First-principles data

ZrTa2W2Cr (C2/m)
functional: DFT (r2SCAN)
atomic volume: 17 A^3/atom

ordered Ge0.2Si0.8C (No. 44)
functional: DFT-PBEsol
remark: doubtful
me*: 0.29 mₑ